Calculated properties

Formula  System  Method  Remark  Result
clean Pt(111)  B atom (in BCl2; bonded to 2 Cl, and to 2 Pt of the surface) of the adsorbed product of the step BCl3 → BCl2* + Cl*, adsorption density 0.94 nm⁻²  r2SCAN+rVV10  the program warned about the relaxation's electronic state; the product may have lower forms  shortest B–Cl bond 1.78 Å; B-Cl bond length (max) 1.88 Å; adsorbate–surface B–Pt bond length 2.10 Å; height along the surface normal, measured from the adsorbate-free slab's topmost heavy atom 1.8 Å
clean Cu(111)  B atom (in BCl2; bonded to 2 Cl, and to 3 Cu of the surface) of the adsorbed product of the step BCl3 → BCl2* + Cl*, adsorption density 1.14 nm⁻²  r2SCAN+rVV10  the product may have lower forms  shortest B–Cl bond 1.80 Å; B-Cl bond length (max) 1.82 Å; distance from B to the nearest surface Cu atom 2.12 Å; maximum bond length r_max(B–Cu_surf) 2.29 Å; height along the surface normal, measured from the adsorbate-free slab's topmost heavy atom 1.7 Å